Calculated properties

Formula & Space group & System & Theory & Remark & Result \\
\hline
HF2⁻-induced cleavage in water of the Si-Cl bond of Si(OSiH3)2(OH)-Cl (a model cluster for SiO2 containing Cl residues) & - & 3 further explicit waters, etchant at 1 mol/L, direct path with no adduct & r2SCAN-D4/SMD//B3LYP-D4 & this method missed its lab check & ΔG‡ at 25 °C (maximum rise in G from the reactants or any prior minimum) 35.4 kJ/mol; log10 of the Eyring rate constant per bond (s⁻¹) at 25 °C and 1 M etchant 6.6 \\
amorphous In-Ga-Zn oxide (In:Ga:Zn = 3:1:2) & - & O atom (neighbours Zn at 1.96 Å (which has 4 O), Zn at 2.06 Å (4 O), In at 2.11 Å (6 O), In at 2.13 Å (5 O)), defect-free, quenched sample 4, 1 eV broadening, energy scale calibrated to ZnO's measured peak & r2SCAN with half a core hole & not checked against measurements; a learned potential made the glass & maximum cross-section σ_max of the 1st of 3 O K-edge absorption peaks 1.37 Mb; peak absorption cross section at the oxygen K edge (2nd peak out of 3) 0.78 Mb; peak absorption cross section σ_peak at the oxygen K edge (3rd peak out of 3) 0.57 Mb \\
AlMe3 adsorbed on dried amorphous SiO2, with strained, exposed Si and 1.4 free OH per nm² & - & coverage 0.69 per nm², intact & r2SCAN+rVV10 & partly dissociated, with a bond stretched by over 18%; one small patch, and a learned potential made the glass; the surface is metastable, as it has a lower form; at best metastable, as a reacted form is lower in r2SCAN+rVV10 & adsorbate charge state from Bader charge analysis (net charge, electron gain negative) 0.17 e; adsorption-induced change in vacuum level, ΔE_vac -0.47 eV \\
Si(100)-(2×1), with one NH2 and one H on each dimer, and every NH2 on the same side of the row & - & Cl atom (bonded to Si; accepting an H bond from N) of intact adsorbed SiHCl3, coverage 0.85 per nm² & PBEsol ΔSCF on r2SCAN+rVV10 geometries & its lab check passed, but had no case like this & Cl 2p3/2 BE (vs. E_vac of the adsorbate-free surface, one-point calibration to experiment) 202.86 eV \\
amorphous InGaZnO4 generated with a cooling rate of 270 K/ps & - & Zn atom (bonded to 4 O; 3.46 Å from the defect) at an O vacancy (charge 0; the missing O was bonded to 1 In and 2 Zn; nearest metals Zn at 1.4 Å, In at 1.7 Å, Zn at 1.8 Å, In at 3.2 Å and Zn at 3.5 Å) & r²SCAN & such values missed their lab check; a learned potential made the glass; the structure isn't a minimum in HSE06; the sign means little, as η is near 1 & ⁶⁷Zn quadrupolar coupling constant C_Q -16.8 MHz; EFG asymmetry parameter η 0.95 \\
rhombohedral LaAlO3 & R-3c & vacancy of La next to a vacancy of O, in its lowest form at each charge & DD-r2SCAN & rough, as the host's stress is far from linear; the supercell may bias an open shell's anisotropy; not checked against measurements & strain derivative of the formation energy in charge state 0 under tensile biaxial strain in the (001) plane 22 meV/%; dE_f/dε for uniaxial stress ∥ [100] (ε > 0 in tension, q = 0, min. over orientations) -17 meV/%; dE_f/dε for uniaxial stress ∥ [100] (ε > 0 in tension, q = 0, max. over orientations) 42 meV/% \\
gas-phase reaction Ge(SiCl3)Cl3 → GeCl3 + SiCl3 & - & - & CCSD(T)//PBE0-D3(BJ) & - & bond dissociation energy at 298 K (as an enthalpy) 293.3 kJ/mol \\
the Σ19 (331)[1-10] symmetric tilt grain boundary in rock-salt TiN & - & - & RPBE & not checked against measurements & interfacial work of separation 2.03 J m-2 \\
homogeneous gas-phase protolytic reaction between WCl6 and HCOOH producing W(HCOO)Cl5 and HCl & - & - & transition-state theory with Eckart tunneling on ωB97M-V//ωB97X-D3(BJ) & this method missed its lab check on rates; part of the path wasn't followed, so the barrier may be higher & log10 of the fraction of collisions leading to reaction at 100 °C (high-pressure limit) -16.7; log10 of the fraction of collisions leading to reaction at 200 °C (high-pressure limit) -14.2; log10 of the fraction of collisions leading to reaction at 300 °C (high-pressure limit) -12.5; log10 of the fraction of collisions leading to reaction at 400 °C (high-pressure limit) -11.3 \\
Al & Fm-3m, No. 225 & vacancy-mediated jump of one W solute atom into an adjacent vacant Al site, 2.83 Å jump with fractional vector 0, 0.5, 0.5 & PBEsol + a wind-force scattering model & the same calculation in r2SCAN missed its lab check & wind effective valence times resistivity, K, with the current parallel to the atomic jump (negative sign for a wind force along the electron flow) -1502 micro-ohm cm \\
zinc blende Al0.67Sc0.33N with Ga on 33.3% of the cation sites & - & stress-free, one quasi-random Sc16Al16Ga16N48 cell & r²SCAN & not checked against measurements & relative energy (wurtzite phase = 0) 76.9 meV per formula unit \\
net ALD reaction Ti(CH3)Cl3(g) + 2 SiH3CH3(g) → TiSi2(s) + 3 HCl(g) + 3 CH4(g) & - & - & r2SCAN+rVV10//rev-vdW-DF2 & this method missed its lab check, putting depositions too far uphill & reaction energy from total electronic energies 0.60 eV; free energy of reaction, ΔG_r, at 200 °C and a partial pressure of 1 bar for each gas -0.68 eV; free energy of reaction, ΔG_r, at 300 °C and a partial pressure of 1 bar for each gas -0.98 eV; free energy of reaction, ΔG_r, at 400 °C and a partial pressure of 1 bar for each gas -1.27 eV \\
a-InGaZnO (In:Ga:Zn = 3:2:1) & - & In atom (neighbours O at 2.08, 2.16, 2.20, 2.25, 2.26 and 2.30 Å; nearest metal In at 3.09 Å; 4.39 Å from the defect) at an O vacancy holding two H (charge +1; as H2; the missing O was bonded to 2 In, 1 Ga and 1 Zn; nearest metals Ga at 2.0 Å, Zn at 2.6 Å, In at 2.8 Å, In at 3.1 Å and In at 3.6 Å) & r²SCAN & a learned potential made the glass; it may ionize in a larger cell; this form is never the stable one in HSE06 & spin-up minus spin-down s-electron count in the atomic PAW sphere 0.002 electrons; p component of the local spin magnetization in the PAW sphere 0.001 electrons; d-orbital spin population in the atom's PAW sphere 0.001 electrons \\
Al(CH3)3* + MoOCl3* → Al(CH3)3Cl* + MoOCl2* on Mo(110) & - & - & harmonic transition-state theory on r2SCAN+rVV10//rev-vdW-DF2 & the same calculation in rev-vdW-DF2 missed its lab check on barriers; a pose with a barely broken bond is lower; only an estimate, as no saddle converged & log10 of the backward rate constant in site⁻¹ s⁻¹ at 300 °C and unit coverages 10.4 \\
gaseous IrS3 & - & name: iridium trisulfide & ωB97M-V//ωB97X-D3(BJ) & spin-contaminated & ΔE_relax (anion, neutral geometry → anion geometry) -0.07 eV \\
gas-phase reaction GaCl2(OAc) → GaCl2 + OAc & - & - & PBE0-D3(BJ) & - & r_min(Ga–O), leaving ligand, reactant 1.968 Å; r_max(Ga–O), leaving ligand, reactant 1.972 Å; total Mayer-Wiberg bond order to the leaving ligand 0.84; Bader charge of the leaving ligand in the reactant -0.62 e; electronic dissociation energy to unrelaxed fragments 443 kJ/mol \\